First-principles data

| Compound | Space group | Case | Theory | Remark | Result | lab value |
|---|---|---|---|---|---|---|
| CaMg2I6 | C2/m, no. 12 | - | PBE+D3(BJ) | - | mean spacing of the layers 6.859 Å | - |
| rhombohedral antimony telluride | - | - | hybrid DFT (HSE06) | - | theoretical widest gap near the Fermi level 0.472 eV; theoretical gap between filled and empty levels 0.472 eV | band gap = 0.3 eV (300 K) |
| HfTiN2 | P4/mmm | (110) surface, 6.6 Å film | DFT-PBE | - | density of states within about 0.2 eV of the Fermi level 0.418 states/eV per atom | - |
| Mg2Pb3SnS6 | P3m1 | neutral Mg vacancy (site 1 of 2), 36-atom cell, from the pure elements | DFT-PBEsol | - | formation energy 3.04 eV | - |
| WMo2S6 | Cm, no. 8 | 2D sheet, 2 layers | hybrid DFT (HSE06) | doubtful | ionization energy 5.82 eV | - |
| 2H-tantalum disulfide | - | 2D sheet, 1 layer | PBE+D3(BJ) | - | formation energy -1.08 eV per atom | - |
| GaAl4P4As | R3m | (11-20) surface, 7.8 Å film | AM05 | - | electron affinity 4.08 eV | - |
| In2AlGaS6 | R3, no. 146 | - | DFT (LDA) | - | longitudinal speed of sound in a polycrystal 5.578 km/s; transverse speed of sound in a polycrystal 2.743 km/s; elastic Debye temperature 341.9 K | - |
| SnGeO4 | I4_1md, no. 109 | neutral vacant O site (next to 1 Ge and 2 Sn), 36-atom cell | PBE+D3(BJ) | - | theoretical widest gap near the Fermi level 1.093 eV; theoretical gap between filled and empty levels 1.093 eV | - |
| ZnSnPAs | Cc | (010) surface, 8.2 Å film | HSE03 | - | electron affinity 4.27 eV | - |
| TiAlO3 | R-3, no. 148 | substitutional Zr on the Ti site, 1 in 8 | DFT (r2SCAN) | - | density of states within about 0.4 eV of the Fermi level 0.152 states/eV per atom; spin polarisation near the Fermi level 97.78 %; net spin moment of the cell 8 μB; largest spin moment on one atom 0.791 μB | - |
| anatase hafnium oxide | - | neutral vacant O site, 30-atom cell, O-rich | DFT-PBEsol | doubtful: it includes the strain energy of another functional's geometry | formation energy 6.84 eV | - |
| sulfur | Cmmm, no. 65 | (001) face, 15.5 Å film | DFT (r2SCAN) | - | work function 6.07 eV | S (Fddd): work function = 5.4 eV |
| Ta4C3P | Pm-3m | - | DFT (r2SCAN) | doubtful: it includes the strain energy of another functional's geometry | energy of mixing from TaC and TaP in the Fm-3m structure 280.5 meV/atom | - |
| HfZr3O4S2Te2 | P1, no. 1 | - | DFT (r2SCAN) | doubtful: it includes the strain energy of another functional's geometry | formation energy -2.47 eV per atom | - |
| niningerite (magnesium sulfide) | - | (001) face, 5.2 Å film | HSE06@PBE | - | electron affinity 2.11 eV | - |
| boron nitride | F-43m, no. 216 | (110) face, 15.3 Å film | r2SCAN+rVV10 | - | electron affinity 3.84 eV | BN (cubic, F-43m): electron affinity = -0.3 eV |
| fluorite-type LuH2 | Fm-3m | neutral Lu vacancy, 24-atom cell, Lu-rich | vdW-DF-C09 | doubtful: it includes the strain energy of another functional's geometry | formation energy 3.70 eV | - |
| Ge7Si | R3, no. 146 | substitutional As on the Si site, 1 in 4 | DFT (LDA) | - | density of states within about 0.4 eV of the Fermi level 0.235 states/eV per atom | - |
| Ti3Pd5 | P4/mmm, no. 123 | (110) face, 11.7 Å film | DFT (r2SCAN) | - | theoretical band gap 0.00 eV | - |
| Be24HfMn | C2/m, no. 12 | neutral vacant Be site (site 1 of 10), 26-atom cell | AM05 | - | density of states within about 0.4 eV of the Fermi level 0.253 states/eV per atom; spin polarisation near the Fermi level 2.16 %; net spin moment of the cell 2.507 μB; largest spin moment on one atom 2.534 μB | - |
| Si2CGe | Cm, no. 8 | neutral Si on the C site (site 3 of 3), 24-atom cell | DFT-PBEsol | - | mean outward shift of the defect site's first shell of neighbours 0.269 Å; largest shift of a host atom 0.307 Å | - |
| Mo3ReTe8 | Pmm2, no. 25 | substitutional Sb on the Te site (site 4 of 4), 12.5% Sb | rVV10 | - | density of states within about 0.4 eV of the Fermi level 0.540 states/eV per atom | - |
| MoSeTe | P-6m2, no. 187 | substitutional Bi on the Mo site (next to 6 Se), 1 in 8 | DFT-PBE | doubtful | net spin moment of the cell 0.976 μB; largest spin moment on one atom 0.219 μB | - |
| SnGe4STe4 | Cm, no. 8 | (010) face, 8.4 Å film | DFT-PBE | - | electron affinity 4.00 eV | - |
| HZO | Pmmn, no. 59 | (100) face, 8.9 Å film | HSE06@PBE | - | theoretical band gap 4.87 eV | - |
| RuIrCo | P3m1, no. 156 | - | DFT (LDA) | - | theoretical band gap 0.00 eV | - |
| TiNbC2 | R-3m, no. 166 | (10-10) face, 5.4 Å film | DFT-PBE | - | work function 4.01 eV | - |
| TaVC | P3m1, no. 156 | neutral Ta on the vanadium site, 27-atom cell, from the pure elements | DFT-PBEsol | - | formation energy -0.13 eV | - |
| GaAlAs2 | P3m1, no. 156 | substitutional Zn on the Ga site (site 3 of 3), 1 in 9 | DFT-PBE | doubtful: it includes the strain energy of another functional's geometry | substitution energy 0.77 eV | - |
| delta-Ni2Al3 | P-3m1 | (0001) surface, 4.9 Å film | PET-OMat-S (machine-learned potential) | - | surface energy 1.58 J/m² | - |
| TiCoCu2 | Pmmm | (110) surface, 8.7 Å film | revPBE | doubtful | density of states within about 0.2 eV of the Fermi level 0.881 states/eV per atom; largest spin moment on one atom 0.967 μB | - |